First-principles data

r2SCAN predicts that a Zn atom (bonded to 4 O; 3.55 Å from the defect) at an O vacancy (charge +2; the missing O was bonded to 3 Ga; nearest metals Ga at 1.8 Å, Ga at 1.8 Å, Ga at 2.3 Å, Zn at 3.3 Å and Zn at 3.4 Å) in amorphous GaZnO_x (Ga/Zn = 1/1) (remark: not checked against measurements; a learned potential made the glass; includes a lasting rearrangement of the glass; without the cell's charged background, about 0.2 eV higher per unit of positive charge; with the core hole its sign may differ) has an initial-state Zn 1s binding-energy shift (relative to its element's mean in the defect-free film) of 0.17 eV and an initial-state Zn 1s binding-energy shift (relative to the same atom without the defect) of 0.28 eV.
r2SCAN predicts that a Zn atom (neighbours O at 1.94, 2.05 and 2.09 Å; H at 1.54 Å; nearest metal Ga at 2.70 Å; 1.54 Å from the defect) at an O vacancy with one H 2.5 Å away (charge -1; as H on metal; the missing O was bonded to 2 In and 2 Zn; the metals nearest to the vacant site are In at 1.7 Å, Zn at 1.8 Å, In at 2.1 Å, Zn at 2.3 Å and Ga at 3.4 Å) in low-density a-InGaZnO4 (ρ = 5.24 g/cm³) (remark: not checked against measurements; a learned potential made the glass; it may ionize in a larger cell; metals trap two of the electrons, and in HSE06 such forms are almost never as stable as charge +1; without the cell's charged background, about 0.2 eV higher per unit of positive charge; with the core hole its sign may differ) has an initial-state Zn 1s binding-energy shift (relative to its element's mean in the defect-free film) of -0.10 eV and an initial-state Zn 1s binding-energy shift (relative to the same atom without the defect) of -0.04 eV.
r2SCAN predicts that a Zn atom (bonded to 4 O; 3.79 Å from the defect) at an O vacancy (charge +2; the missing O was bonded to 1 In and 3 Zn; nearest metals Zn at 2.2 Å, In at 2.3 Å, Zn at 2.3 Å, Zn at 2.9 Å and Zn at 3.7 Å) in a-In–Ga–Zn–O with cation ratio In:Ga:Zn = 5:1:6 (remark: not checked against measurements; a learned potential made the glass; includes a lasting rearrangement of the glass; without the cell's charged background, about 0.2 eV higher per unit of positive charge; with the core hole its sign may differ) has an initial-state Zn 1s binding-energy shift (relative to its element's mean in the defect-free film) of 0.22 eV and an initial-state Zn 1s binding-energy shift (relative to the same atom without the defect) of 0.23 eV.
r2SCAN gives a Zn atom (bonded to 4 O; 3.39 Å from the defect) at an O vacancy holding one H (charge -1; as H on metal; the missing O was bonded to 1 Ga and 2 Zn; nearest metals Zn at 1.4 Å, Ga at 1.6 Å, Zn at 2.3 Å, Zn at 3.2 Å and Zn at 3.3 Å) in amorphous GaZnO_x (Ga/Zn = 1/2) (remark: not checked against measurements; a learned potential made the glass; metals trap two of the electrons, and in HSE06 such forms are almost never as stable as charge +1; without the cell's charged background, about 0.2 eV higher per unit of positive charge; with the core hole its sign may differ) an initial-state Zn 1s binding-energy shift (relative to its element's mean in the defect-free film) of 0.49 eV and an initial-state Zn 1s binding-energy shift (relative to the same atom without the defect) of 0.03 eV.
r2SCAN predicts that a Zn atom (bonded to 3 O and 1 H; to 4 O without the defect; 1.81 Å from the defect) at an O vacancy holding one H (charge +1; as H on metal; the missing O was bonded to 1 Ga and 2 Zn; nearest metals Ga at 1.8 Å, Zn at 2.1 Å, Zn at 2.8 Å, Zn at 3.2 Å and Zn at 3.3 Å) in a-In–Ga–Zn–O with cation ratio In:Ga:Zn = 1:1:4 (remark: not checked against measurements; a learned potential made the glass; without the cell's charged background, about 0.2 eV higher per unit of positive charge; with the core hole its sign may differ) has an initial-state Zn 1s binding-energy shift (relative to its element's mean in the defect-free film) of 0.81 eV and an initial-state Zn 1s binding-energy shift (relative to the same atom without the defect) of 0.90 eV.
r2SCAN gives a Zn atom (bonded to 4 O; 3.43 Å from the defect) at interstitial H (charge +1; as a hydroxyl; nearest metals In at 2.5 Å, In at 2.5 Å, In at 2.6 Å, In at 3.1 Å and Ga at 3.3 Å) in a-In–Ga–Zn–O with cation ratio In:Ga:Zn = 3:2:1 (remark: not checked against measurements; a learned potential made the glass; without the cell's charged background, about 0.2 eV higher per unit of positive charge; with the core hole its sign may differ) an initial-state Zn 1s binding-energy shift (relative to its element's mean in the defect-free film) of 0.31 eV and an initial-state Zn 1s binding-energy shift (relative to the same atom without the defect) of 0.02 eV.
r2SCAN predicts that a Zn atom (bonded to 5 O; 3.83 Å from the defect) at an O vacancy with one H 3.6 Å away (charge -1; as H on metal; the missing O was bonded to 4 Zn; the metals nearest to the vacant site are Zn at 1.6 Å, In at 1.6 Å, Zn at 1.9 Å, Zn at 3.3 Å and Zn at 3.5 Å) in amorphous In-Ga-Zn oxide (In:Ga:Zn = 1:3:6) (remark: not checked against measurements; a learned potential made the glass; metals trap two of the electrons, and in HSE06 such forms are almost never as stable as charge +1; without the cell's charged background, about 0.2 eV higher per unit of positive charge; with the core hole its sign may differ) has an initial-state Zn 1s binding-energy shift (relative to its element's mean in the defect-free film) of -0.44 eV and an initial-state Zn 1s binding-energy shift (relative to the same atom without the defect) of -0.04 eV.
r2SCAN gives a Zn atom (bonded to 4 O; 3.67 Å from the defect) at an O vacancy (charge +2; the missing O was bonded to 4 Zn; nearest metals Zn at 2.0 Å, Zn at 2.4 Å, Zn at 2.8 Å, Zn at 2.8 Å and Zn at 3.1 Å) in amorphous In-Zn oxide (In:Zn = 1:2) (remark: not checked against measurements; a learned potential made the glass; includes a lasting rearrangement of the glass; without the cell's charged background, about 0.2 eV higher per unit of positive charge; with the core hole its sign may differ) an initial-state Zn 1s binding-energy shift (relative to its element's mean in the defect-free film) of 0.03 eV and an initial-state Zn 1s binding-energy shift (relative to the same atom without the defect) of 0.21 eV.
r2SCAN predicts that a Zn atom (bonded to 4 O; 3.46 Å from the defect) at an O vacancy (charge +2; the missing O was bonded to 4 Zn; nearest metals Zn at 2.1 Å, Zn at 2.4 Å, Zn at 2.5 Å, Zn at 3.1 Å and Zn at 3.2 Å) in amorphous InZnO_x (In/Zn = 1/5) (remark: not checked against measurements; a learned potential made the glass; includes a lasting rearrangement of the glass; without the cell's charged background, about 0.2 eV higher per unit of positive charge; with the core hole its sign may differ) has an initial-state Zn 1s binding-energy shift (relative to its element's mean in the defect-free film) of 0.21 eV and an initial-state Zn 1s binding-energy shift (relative to the same atom without the defect) of 0.29 eV.
r2SCAN gives a Zn atom (bonded to 4 O; 1.99 Å from the defect) at an O vacancy (charge +2; the missing O was bonded to 1 Ga and 3 Zn; nearest metals Zn at 2.0 Å, Zn at 2.4 Å, Zn at 2.6 Å, Ga at 2.6 Å and Zn at 3.0 Å) in amorphous GaZnO_x (Ga/Zn = 1/5) (remark: not checked against measurements; a learned potential made the glass; without the cell's charged background, about 0.2 eV higher per unit of positive charge; with the core hole its sign may differ) an initial-state Zn 1s binding-energy shift (relative to its element's mean in the defect-free film) of -0.10 eV and an initial-state Zn 1s binding-energy shift (relative to the same atom without the defect) of -0.11 eV.
r2SCAN gives a Zn atom (bonded to 4 O; 2.74 Å from the defect) at interstitial H (charge -1; as H on metal; nearest metals In at 1.8 Å, In at 2.0 Å, Zn at 2.4 Å, Zn at 2.7 Å and In at 3.2 Å) in a-In–Ga–Zn–O with cation ratio In:Ga:Zn = 2:1:2 (remark: not checked against measurements; a learned potential made the glass; usually not the lowest form at this charge; without the cell's charged background, about 0.2 eV higher per unit of positive charge; with the core hole its sign may differ) an initial-state Zn 1s binding-energy shift (relative to its element's mean in the defect-free film) of -0.07 eV and an initial-state Zn 1s binding-energy shift (relative to the same atom without the defect) of -0.20 eV.
r2SCAN predicts that a Zn atom (neighbours O at 1.89, 1.91 and 1.92 Å; nearest metal Zn at 3.05 Å; 2.2 Å from the defect) at an O vacancy (charge +2; the missing O was bonded to 2 Ga and 1 Zn; nearest metals Zn at 2.2 Å, Ga at 2.7 Å, Ga at 3.3 Å, Ga at 3.5 Å and Zn at 3.5 Å) in amorphous GaZnO_x (Ga/Zn = 2/1) (remark: not checked against measurements; a learned potential made the glass; without the cell's charged background, about 0.2 eV higher per unit of positive charge; with the core hole its sign may differ) has an initial-state Zn 1s binding-energy shift (relative to its element's mean in the defect-free film) of 0.16 eV and an initial-state Zn 1s binding-energy shift (relative to the same atom without the defect) of 0.79 eV.
r2SCAN predicts that a Zn atom (neighbours O at 1.95, 1.98 and 2.02 Å; H at 1.62 Å; nearest metal Zn at 2.78 Å; 1.62 Å from the defect) at an O vacancy holding one H (charge -1; as H on metal; the missing O was bonded to 1 In and 2 Zn; nearest metals Zn at 1.7 Å, Zn at 1.9 Å, In at 2.1 Å, Zn at 3.3 Å and Zn at 3.5 Å) in amorphous InZnO_x (In/Zn = 1/1) (remark: not checked against measurements; a learned potential made the glass; it may ionize in a larger cell; metals trap two of the electrons, and in HSE06 such forms are almost never as stable as charge +1; without the cell's charged background, about 0.2 eV higher per unit of positive charge; with the core hole its sign may differ) has an initial-state Zn 1s binding-energy shift (relative to its element's mean in the defect-free film) of 0.77 eV and an initial-state Zn 1s binding-energy shift (relative to the same atom without the defect) of 0.83 eV.
r2SCAN gives a Zn atom (bonded to 4 O; 3.10 Å from the defect) at an O vacancy holding one H (charge +1; as H on metal; the missing O was bonded to 1 In, 1 Ga and 1 Zn; nearest metals Zn at 1.9 Å, In at 2.2 Å, In at 3.0 Å, Zn at 3.1 Å and Zn at 3.1 Å) in a-In–Ga–Zn–O with cation ratio In:Ga:Zn = 2:1:3 (remark: not checked against measurements; a learned potential made the glass; includes a lasting rearrangement of the glass; without the cell's charged background, about 0.2 eV higher per unit of positive charge; with the core hole its sign may differ) an initial-state Zn 1s binding-energy shift (relative to its element's mean in the defect-free film) of 0.64 eV and an initial-state Zn 1s binding-energy shift (relative to the same atom without the defect) of 0.65 eV.
r2SCAN gives a Zn atom (bonded to 4 O; 3.73 Å from the defect) at an O vacancy (charge +2; the missing O was bonded to 1 In and 3 Zn; nearest metals Zn at 2.1 Å, Zn at 2.1 Å, In at 2.5 Å, Zn at 2.8 Å and In at 3.3 Å) in amorphous In-Zn oxide (In:Zn = 1:3) (remark: not checked against measurements; a learned potential made the glass; without the cell's charged background, about 0.2 eV higher per unit of positive charge; with the core hole its sign may differ) an initial-state Zn 1s binding-energy shift (relative to its element's mean in the defect-free film) of 0.34 eV and an initial-state Zn 1s binding-energy shift (relative to the same atom without the defect) of -0.03 eV.
r2SCAN gives a Zn atom (bonded to 4 O; 3.72 Å from the defect) at interstitial H (charge -1; as H on metal; nearest metals Zn at 2.0 Å, In at 2.0 Å, Zn at 2.0 Å, Zn at 2.3 Å and Zn at 3.1 Å) in amorphous InZnO_x (In/Zn = 2/1) (remark: not checked against measurements; a learned potential made the glass; it may ionize in a larger cell; usually not the lowest form at this charge; without the cell's charged background, about 0.2 eV higher per unit of positive charge; with the core hole its sign may differ) an initial-state Zn 1s binding-energy shift (relative to its element's mean in the defect-free film) of -0.49 eV and an initial-state Zn 1s binding-energy shift (relative to the same atom without the defect) of 0.06 eV.
r2SCAN predicts that a Zn atom (bonded to 4 O; 3.51 Å from the defect) at an O vacancy with one H 2.5 Å away (charge -1; as H on metal; the missing O was bonded to 2 In, 1 Ga and 1 Zn; the metals nearest to the vacant site are In at 1.8 Å, In at 1.9 Å, In at 2.7 Å, In at 3.3 Å and Ga at 3.6 Å) in a-In–Ga–Zn–O with cation ratio In:Ga:Zn = 5:1:3 (remark: not checked against measurements; a learned potential made the glass; it may ionize in a larger cell; metals trap two of the electrons, and in HSE06 such forms are almost never as stable as charge +1; without the cell's charged background, about 0.2 eV higher per unit of positive charge; with the core hole its sign may differ) has an initial-state Zn 1s binding-energy shift (relative to its element's mean in the defect-free film) of 0.14 eV and an initial-state Zn 1s binding-energy shift (relative to the same atom without the defect) of 0.05 eV.
r2SCAN gives a Zn atom (bonded to 5 O; to 4 O without the defect; 2.34 Å from the defect) at interstitial H (charge -1; as a hydroxyl; nearest metals Zn at 2.3 Å, Zn at 2.4 Å, Ga at 2.6 Å, In at 2.6 Å and In at 3.0 Å) in a-In–Ga–Zn–O with cation ratio In:Ga:Zn = 1:3:2 (remark: not checked against measurements; a learned potential made the glass; metals trap two of the electrons, and in HSE06 such forms are almost never as stable as charge +1; without the cell's charged background, about 0.2 eV higher per unit of positive charge; with the core hole its sign may differ) an initial-state Zn 1s binding-energy shift (relative to its element's mean in the defect-free film) of -0.23 eV and an initial-state Zn 1s binding-energy shift (relative to the same atom without the defect) of 0.15 eV.
r2SCAN predicts that a Zn atom (bonded to 4 O; 4.00 Å from the defect) at an O vacancy holding two H (charge 0; as two H on metals; the missing O was bonded to 1 Ga and 2 Zn; nearest metals Ga at 1.9 Å, Zn at 1.9 Å, Zn at 2.1 Å, Zn at 3.1 Å and Ga at 3.3 Å) in amorphous In-Ga-Zn oxide (In:Ga:Zn = 1:1:2) (remark: not checked against measurements; a learned potential made the glass; with the core hole its sign may differ) has an initial-state Zn 1s binding-energy shift (relative to its element's mean in the defect-free film) of 0.20 eV and an initial-state Zn 1s binding-energy shift (relative to the same atom without the defect) of -0.01 eV.